Calculated properties

With r2SCAN+rVV10//rev-vdW-DF2, we obtain for the reaction Co(cyclo[CCHCHCHCH])* → Co* + cyclo[CCHCHCHCH]* on Co/Si-terminated CoSi2(110) (remark: the same calculation in rev-vdW-DF2 missed its lab check; the saddle has no imaginary mode on a rigid slab) an activation barrier from the adsorbed reactant of 0.65 eV. Calculations on the reaction Ni(tmeda)Cl2* → Ni(CH3N(CH2)CH2CH2N(CH3)CH3)Cl2* + H* on Ni/Si-terminated NiSi(111) precovered with 7.8 Ni per nm² (1.54 nm² cell, tmeda: tetramethylethylenediamine) with optB88-vdW//rev-vdW-DF2 (remark: the same calculation in rev-vdW-DF2 missed its lab check on clean surfaces' barriers) yield an energy of the transition state relative to the gas-phase reactant of -1.75 eV. Calculations on Si on In's site next to Zn on In's site in bixbyite In2O3 (Ia-3) (charge +1, spin 1/2, on the In site with 6 O at a mean 2.19 Å and the In site with 6 O at a mean 2.19 Å, about C1 symmetry, nucleus: In with 6 O at 2.10 to 2.29 Å, 2.2 Å from the atom with the most spin) with HSE06 (remark: a lower, rearranged state exists) yield a quadrupole coupling eQVzz/h of ¹¹⁵In of 137 MHz, a field-gradient asymmetry η of 0.64, a net spin on the atom (in its Voronoi cell) of -0.003 electrons, a net s spin on the atom (in its PAW sphere) of -0.003 electrons, a net p spin on the atom (in its PAW sphere) of -0.003 electrons and a net d spin on the atom (in its PAW sphere) of 0.001 electrons. With RPBE on r2SCAN geometries, we obtain for In on the Al site in niobium trialuminide (I4/mmm) (lowest-energy inequivalent site) (remark: not checked against measurements) a solution energy (against bulk In and bulk Al) of 1.08 eV. Calculations on MoBr4 adsorbed on Si-terminated Mo3Si(110) precovered with 17.7 Si per nm² (1.35 nm² cell) with RPBE//rev-vdW-DF2 (remark: the same calculation in rev-vdW-DF2 missed its lab check on clean surfaces; the surface itself rearranges; it may split as it lands; the search may have missed a lower arrangement of the layer) yield a change in adsorption energy from the clean surface (positive if weaker) of 0.72 eV. Calculations on an O atom (of a hydroxyl; neighbours Ga at 1.94 Å (which has 3 O), Zn at 2.10 Å (4 O), Zn at 2.12 Å (4 O); H at 0.971 Å; 0.97 Å from the defect) at interstitial H (charge -1; as a hydroxyl; nearest metals Ga at 2.4 Å, Zn at 2.5 Å, Ga at 2.7 Å, Zn at 2.8 Å and Ga at 2.9 Å) in amorphous Ga-Zn oxide (Ga:Zn = 2:1) with LAK ΔSCF on r2SCAN geometries (remark: a learned potential made the glass; metals trap two of the electrons; includes a lasting rearrangement of the glass; without the cell's charged background, about 0.2 eV higher per unit of positive charge) yield a core-level O 1s binding-energy shift (relative to its element's mean in the defect-free film) of 1.38 eV. Calculations on the gas-phase dissociative ionization e⁻ + MoO2H(iPr-amd) → MoO2H + iPr-amd⁺ (rearranged) + 2 e⁻ (iPr-amd: N,N'-diisopropylacetamidinato) with PBE0-D3(BJ)//ωB97X-D3(BJ) (remark: not checked against measurements) yield a thermochemical threshold energy at 0 K of 10.18 eV. With r2SCAN, we obtain for a defect pair of a H interstitial and a H interstitial in rhombohedral perovskite lanthanum aluminate (charge +2, Ci symmetry, local vibrational mode: the 3rd highest of 5, shared by the defect's H and H) a harmonic wavenumber of 1153 cm-1 and a harmonic wavenumber (D in place of H at both of the defect's H) of 830 cm-1. With binary-encounter-Bethe (BEB) theory on G0W0 levels//ωB97X-D3(BJ), we obtain for gaseous CoF(CO)3 (name: tricarbonylfluorocobalt) (remark: not checked against measurements; a ground state's spin is unsure) a total electron-impact ionization cross section at 10 eV of 0.0818 Å², a total electron-impact ionization cross section at 12 eV of 0.404 Å², a total electron-impact ionization cross section at 15 eV of 1.15 Å², a total electron-impact ionization cross section at 20 eV of 3.08 Å², a total electron-impact ionization cross section at 30 eV of 7.14 Å² and a total electron-impact ionization cross section at 50 eV of 11.3 Å². With PBEsol on r2SCAN geometries, we obtain for Mg on the Mo site in molybdenum disilicide (I4/mmm) (chemical potentials bounded by the elemental phases or spontaneous vacancy formation, competing compounds not considered) (remark: not checked against measurements; may not be converged with the cell's size) a solution energy (Mo-rich, Mg from bulk Mg) of 3.41 eV and a solution energy (Si-rich, Mg from bulk Mg) of 1.60 eV. Calculations on interstitial H in amorphous In-Al-O with an In/Al atomic ratio of 2/1 (site average) with HSE06 (relaxed in HSE06) + transition-state theory with r2SCAN prefactors (remark: a learned potential made the glass; not checked against measurements) yield a log10 of the lowest-barrier hop's rate per second (charge +1, the proton moves to another O, at 100 °C) of 4.3, a log10 of the lowest-barrier hop's rate per second (charge +1, the proton moves to another O, at 250 °C) of 6.6 and a log10 of the lowest-barrier hop's rate per second (charge +1, the proton moves to another O, at 400 °C) of 8.0. Calculations on CH2C(C)C(C)CH2 on the Al/Ru-terminated (110) surface of RuAl with RPBE//rev-vdW-DF2 (remark: the same calculation in rev-vdW-DF2 missed its lab check) yield a formation energy (against CH4(g) and H2(g)) of 8.40 eV. Calculations on the band of the umbrella of CH3 bonded to Ru and Si (2 modes per cell) at the reacting site after the step SiHMe3 → SiMe3* + H* on bare Ru(0001) (1.0 nm² cell) with PBEsol (remark: such values missed their lab check in r2SCAN+rVV10; the product may have lower forms) yield a harmonic wavenumber (intensity-weighted mean) of 1269 cm-1. Calculations on Ta diffusion via vacancies in Al3Ru2 (I4/mmm) (from substitutional Ta on the Ru sublattice plus an Ru vacancy, the most stable pair having Ta on an Al site) with optB86b-vdW on r2SCAN geometries (remark: not checked against measurements; an upper bound; activation energies built on it missed their lab check) yield a migration barrier (within the (001) plane) of 3.21 eV, a upper bound on the migration barrier (in all three dimensions) of 8.66 eV and a top of the highest hop in which the guest moves (above the lowest guest-vacancy pair) of 2.06 eV. Calculations on γ-InSe (R3m) with As on 3.12% of the Se sites (5.3×10²⁰ cm⁻³) (bulk layered crystal, periodic array of neutral dopants, site beside 3 In (in its layer's lower half, along z), at the undoped r2SCAN+rVV10 lattice, site symmetry 3m, no spin-orbit coupling) with TASK on r2SCAN+rVV10 geometries (remark: not checked against measurements; another form is close in energy, and other methods may prefer it) yield a shift on doping of the lowest level into which the valence band edge splits of -0.549 eV, a spectral weight of the lowest level into which the valence band edge splits of 10 %, a shift on doping of the second-lowest level into which the valence band edge splits of 0.149 eV and a spectral weight of the second-lowest level into which the valence band edge splits of 89 %. Calculations on a defect pair of a Cd vacancy defect and a H interstitial in zinc blende cadmium telluride (charge -1, atom: Cd with 4 Te at 2.79 to 2.87 Å, 4.5 Å from the defect) with HSE06 ΔSCF on r2SCAN geometries (remark: such values missed their lab check, which had only other elements) yield a core-level Cd 3d binding-energy shift (relative to the perfect crystal) of -0.40 eV.